Compound  Symmetry  Method  Calculated least direct gap with spin-orbit coupling [eV]
triclinic AlHI  P-1, triclinic  r2SCAN+rVV10  2.81
trigonal Nb3SeIBr3Cl3  P3m1, trigonal  r2SCAN+rVV10  0.96